DFT results

At the PET-OMat-S (machine-learned potential) level, Fe4 Mn1 in I4/mmm shows a V/N of 11.1 Å3/atom.
At the LDA level, Al1 K1 O6 Ti2 in Amm2 shows a V/N of 15.4 Å3/atom.